Formula & Symmetry & Method & Remark & Result \\
\hline
RuAlO4 & P21/c & r2SCAN & doubtful & shear modulus (VRH average) 109.3 GPa; Young's modulus (Voigt–Reuss–Hill average) 282.9 GPa; Hill-averaged Poisson ratio 0.293; polycrystalline longitudinal sound velocity 8.325 km/s; polycrystalline transverse sound velocity 4.500 km/s; elastic-constant Debye temperature TD 697.7 K \\
rhombohedral Co1 Ge2 Si2 Ti1 & R3m, no. 160 & SevenNet-l3i5 (machine-learned potential) & - & shear modulus (VRH average) 30.87 GPa; Young's modulus (Voigt–Reuss–Hill average) 84.39 GPa; C11 135.4 GPa; C12 99.54 GPa; C13 81.60 GPa; C33 154.3 GPa \\
Ba2SnPbO6 & R3 & MACE-MPA-0 (machine-learned potential) & - & shear modulus (VRH average) 30.01 GPa; Young's modulus (Voigt–Reuss–Hill average) 79.99 GPa; maximum zone-centre vibrational frequency of the computational cell 538.8 1/cm; ΔE_mix vs. R3̄ BaSnO₃ and R3̄ BaPbO₃ 1.023 meV atom⁻¹; Hill-averaged Poisson ratio 0.333; polycrystalline longitudinal sound velocity 4.265 km/s \\
Ta8Ga & I4/mmm & PET-OMat-S (machine-learned potential) & - & shear modulus (VRH average) 48.30 GPa; Young's modulus (Voigt–Reuss–Hill average) 132.8 GPa; C11 212.6 GPa; C12 172.7 GPa; C13 145.8 GPa; C33 231.0 GPa \\
rhombohedral Mo3 N2 & R3̄m, no. 166 & SevenNet-0 (machine-learned potential) & - & shear modulus (VRH average) 90.67 GPa; Young's modulus (Voigt–Reuss–Hill average) 249.8 GPa; C11 458.4 GPa; C12 287.0 GPa; C13 236.2 GPa; C33 637.5 GPa \\
rhombohedral In2 Se1 Y2 & R3̄m, no. 166 & PET-OMat-S (machine-learned potential) & - & shear modulus (VRH average) 32.81 GPa; Young's modulus (Voigt–Reuss–Hill average) 82.54 GPa; C11 111.6 GPa; C12 42.48 GPa; C13 36.36 GPa; C33 71.84 GPa \\
orthorhombic Mg2 S3 Se1 Sr2 & Pmm2, no. 25 & PET-OMat-S (machine-learned potential) & - & shear modulus (VRH average) 25.12 GPa; Young's modulus (Voigt–Reuss–Hill average) 64.49 GPa; maximum zone-centre vibrational frequency of the computational cell 362.6 1/cm; Hill-averaged Poisson ratio 0.284; polycrystalline longitudinal sound velocity 4.954 km/s; polycrystalline transverse sound velocity 2.723 km/s \\
MgNaAgSnS4 & I-4 & PET-OMat-S (machine-learned potential) & - & shear modulus (VRH average) 12.66 GPa; Young's modulus (Voigt–Reuss–Hill average) 34.39 GPa; C11 52.31 GPa; C12 36.16 GPa; C13 34.87 GPa; C33 49.08 GPa \\
cubic Ba1 Nb2 O6 Sr1 & Fm3̄m, no. 225 & MACE-MPA-0 (machine-learned potential) & - & shear modulus (VRH average) 72.62 GPa; Young's modulus (Voigt–Reuss–Hill average) 189.6 GPa; maximum zone-centre vibrational frequency of the computational cell 657.1 1/cm; Hill-averaged Poisson ratio 0.305; polycrystalline longitudinal sound velocity 6.553 km/s; polycrystalline transverse sound velocity 3.468 km/s \\
tetragonal Co1 Ni2 Ru1 & I4/mmm, no. 139 & SevenNet-0 (machine-learned potential) & - & shear modulus (VRH average) 61.50 GPa; Young's modulus (Voigt–Reuss–Hill average) 169.0 GPa; maximum zone-centre vibrational frequency of the computational cell 254.5 1/cm; ΔE_mix vs. P4/mmm CoNi₃ and P4/mmm CoRu₃ 11.29 meV atom⁻¹; Hill-averaged Poisson ratio 0.374; polycrystalline longitudinal sound velocity 5.567 km/s \\
orthorhombic Cd1 Se1 Te3 Zn3 & Pmm2, no. 25 & PET-OMat-S (machine-learned potential) & - & shear modulus (VRH average) 19.08 GPa; Young's modulus (Voigt–Reuss–Hill average) 49.73 GPa; Hill-averaged Poisson ratio 0.303; polycrystalline longitudinal sound velocity 3.537 km/s; polycrystalline transverse sound velocity 1.879 km/s; elastic-constant Debye temperature TD 202.1 K \\
rhombohedral Cs3 F6 Sb1 & R3, no. 146 & PET-MAD-S 1.6 (machine-learned potential) & - & shear modulus (VRH average) 5.60 GPa; Young's modulus (Voigt–Reuss–Hill average) 15.60 GPa; C11 39.24 GPa; C12 26.67 GPa; C13 14.46 GPa; C33 33.94 GPa \\
monoclinic In1 Si1 Te3 & C2/m, no. 12 & rVV10 & - & shear modulus (VRH average) 12.51 GPa; Young's modulus (Voigt–Reuss–Hill average) 32.35 GPa; Hill-averaged Poisson ratio 0.293 \\
cubic Cd3 Se4 Sn1 & Pm3̄m, no. 221 & PET-OMAD-S (machine-learned potential) & - & shear modulus (VRH average) 27.31 GPa; Young's modulus (Voigt–Reuss–Hill average) 71.59 GPa; maximum zone-centre vibrational frequency of the computational cell 148.0 1/cm; ΔE_mix vs. Fm3̄m CdSe and Fm3̄m SnSe -3.038 meV atom⁻¹; Hill-averaged Poisson ratio 0.311; polycrystalline longitudinal sound velocity 3.792 km/s \\
Cd3BeS2Te2 & R3m & PET-OMAD-S (machine-learned potential) & - & shear modulus (VRH average) 17.69 GPa; Young's modulus (Voigt–Reuss–Hill average) 47.69 GPa; C11 76.30 GPa; C12 37.68 GPa; C13 36.40 GPa; C33 100.7 GPa \\
trigonal C2 Nb2 Ta1 W1 & P3m1, no. 156 & PET-OMAD-S (machine-learned potential) & - & shear modulus (VRH average) 85.51 GPa; Young's modulus (Voigt–Reuss–Hill average) 227.8 GPa; C11 401.5 GPa; C12 121.3 GPa; C13 149.6 GPa; C33 391.7 GPa \\
trigonal Ca1 Mg2 Sb2 & P3̄m1, no. 164 & PBEsol & - & shear modulus (VRH average) 27.45 GPa; Young's modulus (Voigt–Reuss–Hill average) 67.82 GPa; C11 82.69 GPa; C12 29.70 GPa; C13 23.19 GPa \\
rhombohedral Cs1 Er1 Te2 & R3̄m, no. 166 & MACE-MPA-0 (machine-learned potential) & not the ground state & shear modulus (VRH average) 15.23 GPa; Young's modulus (Voigt–Reuss–Hill average) 38.11 GPa; C11 47.69 GPa; C12 11.73 GPa; C13 15.16 GPa; C33 51.02 GPa \\
trigonal O2 Pd1 & P3̄m1, no. 164 & PET-MAD-S 1.6+D3(BJ) (machine-learned potential) & - & shear modulus (VRH average) 46.35 GPa; Young's modulus (Voigt–Reuss–Hill average) 115.1 GPa; C11 304.6 GPa; C12 95.43 GPa; C13 42.34 GPa; C33 36.81 GPa \\
tetragonal Ni1 Ru1 Sc2 & P4/mmm, no. 123 & SevenNet-0 (machine-learned potential) & - & shear modulus (VRH average) 21.66 GPa; Young's modulus (Voigt–Reuss–Hill average) 61.34 GPa; C11 161.7 GPa; C12 90.51 GPa; C13 107.4 GPa; C33 169.6 GPa \\
Nb10AgAu & C2/m & MACE-MPA-0 (machine-learned potential) & - & shear modulus (VRH average) 41.70 GPa; Young's modulus (Voigt–Reuss–Hill average) 115.2 GPa; Hill-averaged Poisson ratio 0.382; polycrystalline longitudinal sound velocity 4.809 km/s; polycrystalline transverse sound velocity 2.102 km/s; elastic-constant Debye temperature TD 269.2 K \\
tetragonal Cd1 Mg1 Te2 & I4̄2d, no. 122 & r2SCAN & - & shear modulus (VRH average) 13.84 GPa; Young's modulus (Voigt–Reuss–Hill average) 37.13 GPa; C11 49.95 GPa; C12 33.33 GPa; C13 33.43 GPa \\
monoclinic Ca1 Mg1 O6 Sr1 Te1 & Cm, no. 8 & PBEsol & - & shear modulus (VRH average) 62.79 GPa; Young's modulus (Voigt–Reuss–Hill average) 162.2 GPa; maximum zone-centre vibrational frequency of the computational cell 737.5 1/cm; Hill-averaged Poisson ratio 0.292; polycrystalline longitudinal sound velocity 6.429 km/s; polycrystalline transverse sound velocity 3.487 km/s \\
BeMg2CdTe4 & P-42m & SevenNet-l3i5 (machine-learned potential) & - & shear modulus (VRH average) 15.22 GPa; Young's modulus (Voigt–Reuss–Hill average) 40.41 GPa; maximum zone-centre vibrational frequency of the computational cell 334.1 1/cm; ΔE_mix vs. P4̄3m BeCd₃Te₄ and P4̄3m BeMg₃Te₄ 0.524 meV atom⁻¹; Hill-averaged Poisson ratio 0.328; polycrystalline longitudinal sound velocity 3.664 km/s \\
monoclinic Co2 Ge1 Rh1 Y2 & C2/m, no. 12 & PET-OMat-S (machine-learned potential) & - & shear modulus (VRH average) 44.21 GPa; Young's modulus (Voigt–Reuss–Hill average) 118.3 GPa; maximum zone-centre vibrational frequency of the computational cell 270.7 1/cm; ΔE_mix vs. R3̄m Y₂Rh₃Ge and R3̄m Y₂Co₃Ge -3.162 meV atom⁻¹; Hill-averaged Poisson ratio 0.338; polycrystalline longitudinal sound velocity 4.789 km/s \\
chalcopyrite CdGeP₂ & I4̄2d, no. 122 & PBEsol & - & shear modulus (VRH average) 36.97 GPa; Young's modulus (Voigt–Reuss–Hill average) 94.99 GPa; C11 109.5 GPa; C12 55.69 GPa; C13 58.11 GPa; C33 98.96 GPa \\
TaInO2 & R-3m & MACE-MPA-0 (machine-learned potential) & - & shear modulus (VRH average) 42.86 GPa; Young's modulus (Voigt–Reuss–Hill average) 116.7 GPa; C11 204.1 GPa; C12 109.3 GPa; C13 93.68 GPa; C33 259.8 GPa \\
monoclinic Se1 Sn1 Te1 Zn1 & Pm, no. 6 & r2SCAN & - & shear modulus (VRH average) 12.84 GPa; Young's modulus (Voigt–Reuss–Hill average) 31.46 GPa; Hill-averaged Poisson ratio 0.225; polycrystalline longitudinal sound velocity 2.624 km/s; polycrystalline transverse sound velocity 1.563 km/s \\
rhombohedral Cu1 Ge2 In1 O6 & R3, no. 146 & SevenNet-0 (machine-learned potential) & - & shear modulus (VRH average) 63.12 GPa; Young's modulus (Voigt–Reuss–Hill average) 165.1 GPa; C11 277.0 GPa; C12 137.8 GPa; C13 79.42 GPa; C33 186.1 GPa \\
monoclinic Al3 Mg2 O8 Sc1 & Cm, no. 8 & PBEsol & - & shear modulus (VRH average) 58.31 GPa; Young's modulus (Voigt–Reuss–Hill average) 158.8 GPa; Hill-averaged Poisson ratio 0.361; polycrystalline longitudinal sound velocity 8.269 km/s; polycrystalline transverse sound velocity 3.852 km/s \\
orthorhombic Ba2 Hf1 P4 Rh2 Ti1 & C222, no. 21 & SevenNet-l3i5 (machine-learned potential) & - & shear modulus (VRH average) 26.63 GPa; Young's modulus (Voigt–Reuss–Hill average) 71.54 GPa; maximum zone-centre vibrational frequency of the computational cell 330.4 1/cm; ΔE_mix vs. I4̄m2 BaTiRhP₂ and I4̄m2 BaHfRhP₂ -8.244 meV atom⁻¹; Hill-averaged Poisson ratio 0.343; polycrystalline longitudinal sound velocity 4.195 km/s \\
monoclinic Cd1 O6 Sr5 & C2/m, no. 12 & MACE-MPA-0 (machine-learned potential) & - & shear modulus (VRH average) 51.39 GPa; Young's modulus (Voigt–Reuss–Hill average) 128.6 GPa; Hill-averaged Poisson ratio 0.251; polycrystalline longitudinal sound velocity 5.393 km/s; polycrystalline transverse sound velocity 3.110 km/s; elastic-constant Debye temperature TD 401.1 K \\